Calculated properties

A neutral interstitial Li atom in Ge₂VF₈ (#12) (33-atom simulation cell) was studied in HSE06+D3(BJ), where its calculated E_gap (HOMO-LUMO) equals 2.115 eV, its total spin moment m_s of the cell equals 4 Bohr magnetons and its highest spin moment of any atom equals 1.580 Bohr magnetons.
BaZnPb (P63/mmc) was studied in Hartree-Fock, where its calculated largest gap near E_F equals 3.930 eV and its calculated E_gap (HOMO-LUMO) equals 3.930 eV.
Within r2SCAN+rVV10, the (100) surface plane of CrRb₂Cl₄ (#139) (7.4 Å thin film) is found to have a magnetic moment of 0.57 μ_B/atom.
The (110) surface plane of AlInBP₃ (#31) (10.5 Å thin film) was studied in HISS, where its calculated band-gap energy equals 1.33 eV.
Within DFT (r2SCAN), the (112̄0) surface plane of SnPb₄S₂Se₃ (#166) (8.5 Å thin film) is found to have a mean nearest-neighbor separation of 2.758 angstrom, an extent of the slab's atomic coordinates along the surface normal of 6.616 angstrom and a shortest interatomic distance d_min of 2.730 angstrom.
Within DFT (LDA), the (100) surface plane of CdCsAs (#129) (6.9 Å thin film) (remark: doubtful: it includes the strain energy of another functional's geometry) is found to have a γ_surf of 0.55 J/m².
A Sb substitutional on Se in Ir₂ZnSe₄ (#141) (on 1 of 16 sublattice sites) was studied in hybrid DFT (HSE06) (remark: doubtful: it includes the strain energy of another functional's geometry), where its energy of substitution equals 1.63 eV.
The (010) surface plane of MnP-type IrSi (#62) (8.1 Å thin film) was studied in DFT (PBEsol), where its average DOS within approximately ±0.2 eV of the Fermi level equals 0.589 states/eV per atom.
Within DFT (r2SCAN), Ga₃Zn₄AgSr₂ (#115) is found to have a unit-cell edge length a of 4.439 angstrom and a c-axis length of 10.43 angstrom.
Within r2SCAN+SOC, a neutral vacant Pd site (12-fold site) in HgPd₅Se (#123) (28-atom simulation cell) is found to have an average DOS within approximately ±0.4 eV of the Fermi level of 0.392 states/eV per atom.
Within DFT (r2SCAN), V7Co (I4/mmm) is found to have a formation energy per atom of -0.07 eV/atom.
Within MS-B86bl, a neutral Te vacancy (6-fold site) in Ba3Ge2Te6 (I4/mmm) (33-atom cell) is found to have an average DOS within approximately ±0.4 eV of the Fermi level of 0.174 states/eV per atom.